La4GeTe3 (I4/mmm) was studied in r2SCAN+rVV10, where its ΔH_f equals -1.69 eV per atom.
Within r2SCAN+U, InGaMo2O8 (P-3m1) is found to have a ΔH_f of -1.84 eV per atom.
Within r2SCAN+rVV10, C8H18Br4Si2 (P-1) is found to have a ΔH_f of -0.30 eV per atom.
CdAl4S7 (Pmn21) was studied in r2SCAN+rVV10, where its ΔH_f equals -1.11 eV per atom.
Ti4Ru3Zn (Pmmm) was studied in r2SCAN, where its ΔH_f equals -0.66 eV per atom.
Within r2SCAN, Pd8SbAs2 (C2/m) is found to have a ΔH_f of -0.39 eV per atom.
Within r2SCAN, Ta3VB8 (P6/mmm) is found to have a ΔH_f of -0.70 eV per atom.
Within r2SCAN, La2PdGa3 (Fmmm) is found to have a ΔH_f of -0.82 eV per atom.
Within r2SCAN+rVV10, C16H13BrO2 (P21) is found to have a ΔH_f of -0.09 eV per atom.
Within r2SCAN+rVV10, Y8PdGe3Te4 (R-3m) is found to have a ΔH_f of -1.34 eV per atom.
Within r2SCAN, ordered Zr0.25Ti0.75 (Pmmn) is found to have a ΔH_f of 0.05 eV per atom.
Within r2SCAN+rVV10, Na3Y3HfSe8 (R-3m) is found to have a ΔH_f of -1.89 eV per atom.
V2PtN (R-3m) was studied in r2SCAN, where its ΔH_f equals -0.93 eV per atom.
MgNiMnF6 (P-31c) was studied in r2SCAN+U, where its ΔH_f equals -3.02 eV per atom.
Y3RhSn3Ge2 (P-62m) was studied in r2SCAN, where its ΔH_f equals -0.73 eV per atom.
Within r2SCAN+rVV10, Bi (Cmmm) is found to have a ΔH_f of 0.05 eV per atom.
CaPbTi2O6 (Amm2) was studied in r2SCAN, where its ΔH_f equals -2.98 eV per atom.
Sr2AuGa7 (P-4m2) was studied in r2SCAN, where its ΔH_f equals -0.52 eV per atom.
Within r2SCAN, NaPu(SO4)2 (I-4) is found to have a ΔH_f of -2.11 eV per atom.
Al2O3 (C2/c) was studied in r2SCAN, where its ΔH_f equals -3.17 eV per atom. When Al2O3 (rhombohedral, R-3c) is measured, the formation enthalpy is -1675.7 kJ/mol, or -3.4735 eV/atom (298 K).
Ag5SF4 (I4/m) was studied in r2SCAN, where its ΔH_f equals -0.98 eV per atom.
Within r2SCAN+rVV10, FrCuMgSe2 (Cmme) is found to have a ΔH_f of -1.08 eV per atom.
cementite (Fe3C) was studied in r2SCAN, where its ΔH_f equals 0.16 eV per atom. Experiment gives Fe3C (Pnma) a formation enthalpy of 25.1 kJ/mol, or 0.06504 eV/atom (298 K).
MgPd3 (P63/mmc) was studied in r2SCAN, where its ΔH_f equals -0.45 eV per atom.